| Formula | Space group | System | Theory | Remark | Result |
|---|---|---|---|---|---|
| Ge5Si2C | P3m1 | -0.75% uniaxial strain along [11-20] | HSE | - | calculated VBM–CBM gap 0.0 eV |
| ZrTi2S2Se4 | P3m1, trigonal | constrained to the ZrSn2S2Se4 lattice | r2SCAN+D3(BJ) | without LO-TO splitting | ω_max(Γ) 315 cm^-1 |